First-principles data

formula & case & theory & remark & result \\
\hline
amorphous Ga-Zn oxide (Ga:Zn = 1:1) & O atom (neighbours Ga at 1.88 Å (which has 4 O), Zn at 2.01 Å (4 O), Zn at 2.04 Å (4 O), Zn at 2.07 Å (4 O); 3.14 Å from the defect) at an O vacancy (charge +2; the missing O was bonded to 2 Ga and 1 Zn; nearest metals Ga at 3.0 Å, Zn at 3.0 Å, Ga at 3.0 Å, Ga at 3.0 Å and Ga at 3.7 Å), 1 eV broadening, energy scale calibrated to ZnO's measured peak & r2SCAN with half a core hole & such values missed their lab check; a learned potential made the glass; includes a lasting rearrangement of the glass & O K-edge absorption onset at a cross section of 0.25 Mb 532.52 eV; spectral centroid E$_c$ of the oxygen K-edge absorption in the range 528 to 548 eV 538.84 eV; photon energy at the only peak of the oxygen K-edge X-ray absorption spectrum 535.8 eV \\
fluorinated bixbyite Y2O3(111), with 3.1 bridging F per nm² & O atom (in C5HF6O2; bonded to C, and to Y of the surface; one of 2 alike) of reacted hexafluoroacetylacetone (enol) (split into C5HF6O2 (on Y) and H (on O)), coverage 0.52 per nm² & r2SCAN ΔSCF on r2SCAN+rVV10 geometries & its lab check passed, but had no case like this; other products may be lower; less sure, as electrons probably drifted into a level that the hole pulls down & O 1s core-level binding energy (CLBE, from the surface's pre-adsorption vacuum level, aligned to one measured peak) 537.02 eV; O 1s relative binding energy (substrate line set to zero) 3.04 eV; final-state contribution to the O 1s core-level shift relative to the substrate peak 0.74 eV \\
Zr diffusion along the Cu(111)/Al-terminated α-Al$_2$O$_3$(0001) coincidence interface & coincidence-site match of 13:4 surface cells, θ = 13.9°, Al$_2$O$_3$ strain -4.2%, -4.2% & RPBE & the same calculation in r2SCAN missed its lab check; an idealized interface; the cell's two interfaces act on each other across the thin layer & Zr_Cu–V_Cu pair migration barrier along [$\bar{1}$01] 2.27 eV; Zr_Cu–V_Cu pair migration barrier along [1$\bar{2}$1] 2.27 eV \\
gallium zinc oxide (amorphous, 1 Ga per 5 Zn) & O atom (neighbours Zn at 1.90 Å (which has 4 O), Zn at 1.92 Å (5 O), Zn at 1.96 Å (4 O); 2.74 Å from the defect) at an O vacancy holding two H (charge 0; as two H on metals; the missing O was bonded to 1 Ga and 3 Zn; nearest metals Ga at 1.6 Å, Zn at 2.1 Å, Zn at 2.2 Å, Zn at 3.0 Å and Zn at 3.5 Å) & HSE06 on r2SCAN geometries & such values missed their lab check; a learned potential made the glass; includes a lasting rearrangement of the glass & ¹⁷O NMR quadrupolar coupling parameter C_Q -4.21 MHz; quadrupolar asymmetry parameter η$_Q$ 0.64 \\
gallium zinc oxide (amorphous, 5 Ga per 1 Zn) & O atom (bonded to 2 Ga and 2 Zn; to 2 Ga and 1 Zn without the defect; 2.56 Å from the defect) at an O vacancy holding one H (charge -1; as H on metal; the missing O was bonded to 2 Ga and 1 Zn; nearest metals Ga at 1.4 Å, Ga at 1.8 Å, Zn at 2.8 Å, Ga at 3.2 Å and Ga at 3.3 Å) & r²SCAN & such values missed their lab check; a learned potential made the glass; metals trap two of the electrons & ¹⁷O NMR quadrupolar coupling parameter C_Q 2.75 MHz; quadrupolar asymmetry parameter η$_Q$ 0.83 \\
reaction SiH2C(CH3)(NCH3)2* → Me-amd* + SiH2* on Ni/Si-terminated NiSi(010) (axes b < a < c) & Me-amd: N,N'-dimethylacetamidinate & r2SCAN+rVV10//rev-vdW-DF2 & not checked against measurements & surface reaction energy ΔE, each adsorbate in its own cell -1.06 eV \\
α-cristobalite SiO2(101) with 4.9 single silanols per nm² & band of the O-H stretch of hydrogen-bonded OH bonded to Si (one mode per cell) at the reacting site after the step O-HfCl3* + H2O2 → O-HfCl2(OOH)* + HCl (earlier: HfCl4 binds at O-H and loses Cl as HCl), 1.6 nm² cell & GGA-PBEsol & the product may have lower forms & average bond length for the stretching mode 0.998 Å \\
prereaction complex for gas-phase formation of Mo(CH$_2$CHCHCH$_2$)$_2$(C$_2$H$_5$)I from Mo(CH$_2$CHCHCH$_2$)$_2$ and CH$_3$CH$_2$I by oxidative addition (OA) & triplet state & ωB97M-V//ωB97X-D3(BJ) & not checked against measurements & ΔH(298 K) relative to separated reactants -60.2 kJ mol⁻¹ \\